When the tetragonal BaMoO<sub>4</sub>(101)/rhombohedral Bi<sub>2</sub>Se<sub>3</sub>(0001) interface, fit 2 is calculated with r²SCAN+rVV10, the work of separation is 0.272 J/m², the shortest distance across is 3.13 Å and the interface dipole is -0.484 eV.
We ran r²SCAN+rVV10 on the rhombohedral KPrTe<sub>2</sub>(10-14)/cubic Si(110) interface and found that its work of separation is 0.748 J/m², its shortest distance across is 2.58 Å and its interface dipole is -0.927 eV.
We ran r²SCAN+rVV10 on the bcc Li(110)/orthorhombic Ir<sub>3</sub>Si<sub>4</sub>(100) interface and found that its work of separation is 2.59 J/m², its shortest distance across is 2.37 Å and its contact potential is -1.25 eV.
We ran r²SCAN+rVV10 on Pm-3n V3Sb(100) on Fm-3m YSb(100) and found that its work of separation is 1.62 J/m², its shortest distance across is 2.54 Å and its contact potential is -0.620 eV.
When the rock-salt HoAs(100)/L12 ScRh<sub>3</sub>(100) interface is calculated with r²SCAN+rVV10, the work of separation is 3.89 J/m², the shortest distance across is 2.55 Å and the contact potential is -0.957 eV.
When Ag(111) on a NaF(001) substrate is calculated with r²SCAN+rVV10 (remark: this method failed a lab check: a work of adhesion's change between two substrates), the work of separation is 0.360 J/m², the work of adhesion (at most twice the metal's surface energy) is 0.356 J/m² and the contact angle is 135 degrees.
We ran r²SCAN+rVV10 on R-3m YOF(0001) on Fm-3m CaF2(111) and found that its work of separation is 1.30 J/m², its shortest distance across is 2.29 Å and its interface dipole is 0.634 eV.
When the rhombohedral RbIO<sub>3</sub>(11-20)/orthorhombic Sr<sub>2</sub>Ta<sub>2</sub>O<sub>7</sub>(010) interface is calculated with r²SCAN+rVV10, the work of separation is 0.567 J/m², the shortest distance across is 2.44 Å and the interface dipole is 0.00378 eV.
We ran r²SCAN+rVV10 on the fcc Ag(110)/zinc-blende ZnTe(110) interface, fit 2 (remark: this method failed a lab check: work of separation) and found that its work of separation is 0.817 J/m².
When the cubic KMgF<sub>3</sub>(100)/tetragonal AlGaAs<sub>2</sub>(100) [zincblende (110)] interface, fit 4 is calculated with r²SCAN+rVV10, the work of separation is 0.470 J/m², the shortest distance across is 1.88 Å and the interface dipole is -0.802 eV.
When the hexagonal Al<sub>5</sub>C<sub>3</sub>N(0001)/tetragonal NbO<sub>2</sub>(100) interface is calculated with r²SCAN+rVV10, the work of separation is 0.715 J/m², the shortest distance across is 1.92 Å and the interface dipole is 0.608 eV.
When the cubic LaMg(100)/orthorhombic CoAsS(010) interface is calculated with r²SCAN+rVV10 (remark: this method failed a lab check: work of separation), the work of separation is 2.56 J/m².
When the cubic SiC<sub>2</sub>N<sub>4</sub>(110)/monoclinic Y<sub>2</sub>SiO<sub>5</sub>(20-1) interface is calculated with r²SCAN+rVV10, the work of separation is 0.806 J/m², the shortest distance across is 1.60 Å and the interface dipole is -0.0113 eV.
When Fm-3m TiN(100) on I41/amd TaBO4(110) is calculated with r²SCAN+rVV10 (remark: this method failed a lab check: work of separation), the work of separation is 0.832 J/m².
We ran r²SCAN+rVV10 on the rhombohedral RbTbS<sub>2</sub>(10-11)/hexagonal MoTe<sub>2</sub>(0001) interface, fit 2 and found that its work of separation is 0.214 J/m², its shortest distance across is 3.45 Å and its interface dipole is -0.940 eV.
When I4/mmm Sr3Ti2O7(001) on Pnnm FeAs2(010) is calculated with r²SCAN+rVV10, the work of separation is 0.464 J/m², the shortest distance across is 3.32 Å and the interface dipole is -1.11 eV.
When the rhombohedral YOF(0001)/triclinic CaGe<sub>2</sub>O<sub>5</sub>(100) interface is calculated with r²SCAN+rVV10, the work of separation is 0.773 J/m², the shortest distance across is 2.24 Å and the interface dipole is -0.360 eV.
When the monoclinic Li<sub>3</sub>TaO<sub>4</sub>(001)/rock-salt LiF(100) interface is calculated with r²SCAN+rVV10, the work of separation is 0.384 J/m², the shortest distance across is 2.07 Å and the interface dipole is 0.736 eV.
When the cubic NbC(100)/bcc W(110) interface, fit 3 is calculated with r²SCAN+rVV10, the work of separation is 3.81 J/m², the shortest distance across is 2.18 Å and the contact potential is -1.36 eV.
When the body-centered tetragonal In(101)/orthorhombic BiTi<sub>8</sub>O<sub>7</sub>(010) interface, fit 2 is calculated with r²SCAN+rVV10, the work of separation is 1.10 J/m², the shortest distance across is 2.98 Å and the contact potential is 0.922 eV.
We ran r²SCAN+rVV10 on the orthorhombic AlInN<sub>2</sub>(100) [wurtzite (11-20)]/tetragonal CuGaS<sub>2</sub>(101) interface and found that its work of separation is 1.18 J/m², its shortest distance across is 1.95 Å and its interface dipole is -0.425 eV.
When the body-centered tetragonal In(001)/tetragonal WSi<sub>2</sub>(001) interface is calculated with r²SCAN+rVV10, the work of separation is 1.83 J/m², the shortest distance across is 2.91 Å and the contact potential is -0.642 eV.
When the TiO<sub>2</sub>(112) [I4<sub>1</sub>/amd]/trigonal SrMg<sub>2</sub>As<sub>2</sub>(0001) interface is calculated with r²SCAN+rVV10, the work of separation is 0.826 J/m², the shortest distance across is 1.97 Å and the interface dipole is 1.08 eV.
When the hexagonal Nb<sub>5</sub>N<sub>6</sub>(0001)/CsCl-type TmTl(111) interface is calculated with r²SCAN+rVV10, the work of separation is 3.73 J/m², the shortest distance across is 2.33 Å and the contact potential is 0.417 eV.
When Im-3m Na(110) on Fm-3m ScAs(100) is calculated with r²SCAN+rVV10, the work of separation is 0.774 J/m², the shortest distance across is 2.86 Å and the contact potential is -1.41 eV.
When the orthorhombic SrHfO<sub>3</sub>(001)/γ-AgI(110) interface is calculated with r²SCAN+rVV10, the work of separation is 0.441 J/m², the shortest distance across is 2.17 Å and the interface dipole is -0.489 eV.
When the tetragonal YSi<sub>2</sub>(001)/orthorhombic Sc<sub>2</sub>Se<sub>3</sub>(001) interface is calculated with r²SCAN+rVV10 (remark: this method failed a lab check: work of separation), the work of separation is 0.525 J/m².
We ran r²SCAN+rVV10 on the tetragonal NbPd<sub>3</sub>(101)/cubic FeNi<sub>3</sub>(110) interface and found that its work of separation is 5.16 J/m², its shortest distance across is 2.36 Å and its contact potential is -0.840 eV.
We ran r²SCAN+rVV10 on the orthorhombic LaOS(111)/trigonal HfS<sub>2</sub>(0001) interface and found that its work of separation is 0.536 J/m², its shortest distance across is 3.13 Å and its interface dipole is -1.87 eV.
When the β-YSF(0001)/orthorhombic Ca<sub>3</sub>AsN(110) interface is calculated with r²SCAN+rVV10, the work of separation is 1.41 J/m², the shortest distance across is 2.14 Å and the interface dipole is 2.15 eV.
We ran r²SCAN+rVV10 on the monoclinic AlWO<sub>4</sub>(20-1)/tetragonal AlInAs<sub>2</sub>(100) [zincblende (110)] interface and found that its work of separation is 0.704 J/m², its shortest distance across is 1.81 Å and its interface dipole is 0.698 eV.
We ran r²SCAN+rVV10 on the delafossite PtCoO<sub>2</sub>(01-12)/rhombohedral PdCoO<sub>2</sub>(01-12) interface and found that its work of separation is 3.64 J/m², its shortest distance across is 1.88 Å and its contact potential is 0.0192 eV.